Calculated properties

Formula & Space group & System & Functional & Remark & Result & observed \\
\hline
ZrRh$_2$Ga & Immm & - & PET-MAD-S 1.6 (machine-learned potential) & - & highest zone-centre vibration of the computed cell 223.2 cm⁻¹ & - \\
Co$_2$AlRu$_3$Cu$_2$ & I4mm & - & PET-OMat-S (machine-learned potential) & - & highest zone-centre vibration of the computed cell 306.6 cm⁻¹ & - \\
Cs$_2$ThCl$_4$I$_2$ & C2/m & - & r2SCAN meta-GGA & - & highest zone-centre vibration of the computed cell 283.0 cm⁻¹ & - \\
Ba$_4$InGa$_5$Si$_2$ & Imm2 & - & PET-OMat-S (machine-learned potential) & - & highest zone-centre vibration of the computed cell 257.3 cm⁻¹ & - \\
NaAgLi$_2$ZrO$_4$ & Cm & - & r2SCAN meta-GGA & - & highest zone-centre vibration of the computed cell 624.9 cm⁻¹ & - \\
H$_3$SI & R3m & - & r²SCAN+D3(BJ) & doubtful: it relaxed to a cell whose proportions differ from the given one's by over 8% & highest zone-centre vibration of the computed cell 2212 cm⁻¹ & - \\
La$_4$Pt$_4$IBr$_3$ & Cm & - & r²SCAN+D3(BJ) & - & highest zone-centre vibration of the computed cell 175.8 cm⁻¹; energy of mixing from LaPtI and LaPtBr in the P-3m1 structure 1.681 meV/atom & - \\
NaCl-type GeSe & - & - & optB88-vdW & - & highest zone-centre vibration of the computed cell 97.36 cm⁻¹ & - \\
BaSnO$_3$ & Imma & - & MACE-MPA-0 (machine-learned potential) & - & highest zone-centre vibration of the computed cell 690.2 cm⁻¹ & - \\
chalcopyrite CdGeAs$_2$ & - & - & DFT (PBEsol) & - & highest zone-centre vibration of the computed cell 258.0 cm⁻¹ & - \\
Li$_3$VS$_3$Se & R3m & - & r2SCAN meta-GGA & - & highest zone-centre vibration of the computed cell 524.2 cm⁻¹ & - \\
LiScI$_4$ & P2/m & - & optB88-vdW & - & highest zone-centre vibration of the computed cell 293.2 cm⁻¹ & - \\
NbZr2Zn3 & P4/mmm & - & SevenNet-l3i5 (machine-learned potential) & - & highest zone-centre vibration of the computed cell 219.0 cm⁻¹ & - \\
Hf$_2$SiGeO$_8$ & I-4m2 & - & DFT (PBEsol) & - & highest zone-centre vibration of the computed cell 968.2 cm⁻¹; energy of mixing from HfSiO4 and HfGeO4 in the I41/amd structure 6.567 meV/atom & - \\
NiS & Fm-3m & - & PET-MAD-S 1.6 (machine-learned potential) & - & highest zone-centre vibration of the computed cell 307.1 cm⁻¹ & - \\
RuGe & Pm-3m & - & r2SCAN meta-GGA & - & highest zone-centre vibration of the computed cell 247.7 cm⁻¹; Poisson's ratio (Hill average) 0.351; longitudinal speed of sound in a polycrystal 5.623 km/s; transverse speed of sound in a polycrystal 2.696 km/s; elastic Debye temperature 377.5 K & - \\
Mg3NiO4 & Pm-3m & +3% uniaxial strain along [110] & MACE-MPA-0+D3(BJ) (machine-learned potential) & - & highest zone-centre vibration of the computed cell 530.0 cm⁻¹; energy relative to the unstrained cell 6.942 meV/atom; uniaxial stress, positive in tension 7.809 GPa & - \\
Ba$_3$HfTiSnO$_9$ & P3m1 & - & LDA+U & - & highest zone-centre vibration of the computed cell 802.1 cm⁻¹; energy of mixing from Ba3HfSn2O9 and Ba3HfTi2O9 in the P-3m1 structure -1.423 meV/atom & - \\
ordered HgS$_{0.5}$Se$_{0.5}$ & P-4m2 & - & r2SCAN meta-GGA & - & highest zone-centre vibration of the computed cell 255.4 cm⁻¹ & - \\
CuGa$_2$AsS$_2$ & I-4m2 & - & r2SCAN meta-GGA & - & highest zone-centre vibration of the computed cell 349.4 cm⁻¹ & - \\
Ni$_4$Se$_3$O & I-42m & - & PET-MAD-S 1.6 (machine-learned potential) & - & highest zone-centre vibration of the computed cell 444.5 cm⁻¹ & - \\
YVO4 & I41/amd & - & r2SCAN meta-GGA & - & highest zone-centre vibration of the computed cell 914.2 cm⁻¹ & - \\
SrCaSn$_2$O$_6$ & Amm2 & - & r2SCAN meta-GGA & - & highest zone-centre vibration of the computed cell 687.9 cm⁻¹; energy of mixing from CaSnO3 and SrSnO3 in the Cmcm structure 5.752 meV/atom & - \\
Ba2La2Cu2S4TeSe & Amm2 & - & HSE06 hybrid DFT & - & highest zone-centre vibration of the computed cell 262.8 cm⁻¹ & - \\
L10 CdPt & - & - & MACE-MPA-0 (machine-learned potential) & - & highest zone-centre vibration of the computed cell 153.7 cm⁻¹ & - \\
Cs$_2$Sb$_2$STe$_2$Se & P1 & - & HSE06 hybrid DFT & - & highest zone-centre vibration of the computed cell 347.2 cm⁻¹ & - \\
K$_3$Ag$_3$As$_2$ & R-3m & - & r²SCAN+D4 & - & highest zone-centre vibration of the computed cell 240.3 cm⁻¹ & - \\
Ti2CrN & P-3m1 & on the lattice of Hf2CrN & PET-OMat-S (machine-learned potential) & - & highest zone-centre vibration of the computed cell 564.1 cm⁻¹ & - \\
Sn$_2$Ge$_4$Se$_2$Te$_3$S & Cm & - & DFT (PBEsol) & - & highest zone-centre vibration of the computed cell 217.4 cm⁻¹ & - \\
Ac$_4$N$_2$O$_2$BrCl & Cm & - & DFT (PBEsol) & - & highest zone-centre vibration of the computed cell 500.4 cm⁻¹; energy of mixing from Ac2NOCl and Ac2NOBr in the P3m1 structure 3.738 meV/atom; hole mass (harmonic mean over directions) 3.437 m_e & - \\
A15 Nb$_3$Au & - & - & DFT (PBEsol) & - & highest zone-centre vibration of the computed cell 232.3 cm⁻¹; Poisson's ratio (Hill average) 0.345; longitudinal speed of sound in a polycrystal 5.085 km/s; transverse speed of sound in a polycrystal 2.476 km/s; elastic Debye temperature 320.3 K & Debye temperature 280 K (A15, calorimetric) \\
HfPd$_3$Zn$_2$ & P4/mmm & - & SevenNet-l3i5 (machine-learned potential) & - & highest zone-centre vibration of the computed cell 172.3 cm⁻¹ & - \\